Simulation summary

formula & space group & system & theory & remark & highest Γ-point phonon frequency [cm⁻¹] \\
\hline
SnGe3 & R-3m & - & DFT (r2SCAN) & without LO-TO splitting & 281 \\
Ta2PdAuAl2 & C2/m & - & hybrid DFT (HSE06) & without LO-TO splitting & 482 \\
ZnPb3S2Se2 & Pmm2 & - & DFT-PBEsol & without LO-TO splitting & 236 \\
ZrTe2 & R-3m & at 1.5 GPa & HSE06+D3(BJ) & without LO-TO splitting & 242 \\
V3S2 & I4/mmm & - & rVV10 & without LO-TO splitting & 392 \\
Y2AgAuTe & P-6m2 & - & DFT-PBEsol & without LO-TO splitting & 199 \\
cobalt cyanamide & P63/mmc & - & PET-OMAD-S (machine-learned potential) & without LO-TO splitting & 1904 \\
AlGaSb2O8 & P2 & (001) plane strained biaxially by -0.5% & DFT (r2SCAN) & without LO-TO splitting & 802 \\
delta-Pd2Al3 & P-3m1 & pressurized to 4.5 GPa & DFT (r2SCAN) & without LO-TO splitting & 357 \\
Cu2InGaS4 & I-4 & +1.5% [110] uniaxial strain, lateral dimensions fixed & DFT (r2SCAN) & without LO-TO splitting & 334 \\
Al2NP & R3m & pressurized to 5 GPa & DFT-PBEsol & without LO-TO splitting & 667 \\
In5As4Sb & Imm2 & - & GFN1-xTB (tight binding) & without LO-TO splitting & 231 \\